W at an interstitial site (W_i) in ordered Ga0.75Al0.25P [No. 215] (an ordered alloy) was studied in HSE06 (remark: a lower state may be missing; this method missed its lab check on levels), where its FWHM at 300 K of the luminescence from hole capture by a centre of charge 0 equals 0.22 eV.
Within r²SCAN ΔSCF on r²SCAN+rVV10 geometries, a surface O atom (bonded to Al, and to Hf of the adsorbate; level with the adsorbate-free surface's top heavy atom) beside reacted Hf(NEt2)4 (turned into C16H41HfN4 (with H from the slab, on O)) on amorphous Al2O3 surface with OH at an areal density of 7.2 nm⁻² (coverage 0.45 per nm²) (remark: its lab check passed, but had no case like this; one small patch, and a learned potential made the glass; the surface is metastable, as it has a lower form; other products may be lower) is found to have an EB(O 1s) (adsorbate-free surface E_vac = 0, calibrated to one experimental line) of 534.57 eV, an O 1s binding energy shift relative to the substrate peak of -1.46 eV, an initial-state contribution to the O 1s core-level shift relative to the substrate peak of -1.04 eV and an O 1s core-level shift from the substrate line (final-state part only) of -0.42 eV.
Within r²SCAN, N interface diffusion at the Cu(111) ∥ β-Si3N4(0001) CSL interface (matched at 9:1 surface cells, rotated by 0°, Si3N4 strained by -0.3% and -0.3%) (remark: this method missed its lab check; an idealized interface) is found to have a diffusion activation energy along [-101], including any defect formation of 2.37 eV, a diffusion activation energy along [1-21], including any defect formation of 2.37 eV, an activation energy difference relative to bulk diffusion, along the easiest direction of 1.29 eV and an activation enthalpy of s·δ·Dgb relative to volume diffusion, lowest-energy direction of -0.65 eV.
Within optB88-vdW//rev-vdW-DF2, the reaction Ni(tmeda)(C2H5)Cl* → Ni(tmeda)Cl* + C2H5* on Al-terminated Ni2Al3(10-11) (tmeda: tetramethylethylenediamine) (remark: the same calculation in rev-vdW-DF2 missed its lab check; a bond is so stretched that an adsorbate may be little more than its pieces; a pose with a barely broken bond is lower) is found to have a transition-state energy relative to the adsorbed reactant of 0.30 eV.
a Si dangling bond back-bonded to three O atoms near the SiO2/Si(001) interface (3.1 Å into the amorphous SiO2 from interface 1, total charge 0, reaction: Si-H + H2O → Si-OH + H2) was studied in r²SCAN+rVV10 + transition-state theory with a kT/h prefactor (remark: one path at one site in one model; not checked against measurements), where its log10 of the ZPE-corrected forward rate constant in s⁻¹ at 125 °C equals -6.7, its log10 of the ZPE-corrected forward rate constant in s⁻¹ at 400 °C equals 1.5, its log10 of the reverse-reaction rate per second with zero-point vibrational energy correction, 125 °C equals -18.3 and its log10 of the reverse-reaction rate per second with zero-point vibrational energy correction, 400 °C equals -5.3.
A Ga atom (bonded to 5 O; 2.85 Å from the defect) at interstitial H (charge -1; as H on metal; nearest metals Ga at 1.6 Å, Ga at 2.8 Å, Ga at 2.9 Å, Ga at 3.0 Å and Ga at 3.2 Å) in amorphous Ga2O3 was studied in HSE06 on r²SCAN geometries (remark: such values missed their lab check; a learned potential made the glass; usually not the lowest form at this charge), where its C_Q(⁷¹Ga) equals 15.1 MHz.
Within LAK on r²SCAN geometries, a Zn atom (bonded to 3 O; to 4 O without the defect; 1.94 Å from the defect) at an O vacancy (charge 0; the missing O was bonded to 5 Zn; nearest metals Zn at 1.9 Å, Zn at 2.0 Å, Zn at 2.1 Å, Zn at 2.4 Å and Zn at 2.6 Å) in amorphous Ga-Zn mixed oxide with a molar Ga-to-Zn ratio of 1:5 (remark: such values missed their lab check; a learned potential made the glass; the sign means little, as η is near 1) is found to have a C_Q(⁶⁷Zn) of 20.4 MHz.
Dissolved Ir in RhSi [No. 62] (rich limits set by the pure elements or spontaneous vacancies, ignoring other compounds) was studied in PBEsol on r²SCAN geometries (remark: not checked against measurements), where its activation energy for interstitial diffusion at equilibrium under Rh-rich conditions, referenced to the most stable site equals 4.06 eV and its activation energy for interstitial diffusion at equilibrium under Si-rich conditions, referenced to the most stable site equals 5.83 eV.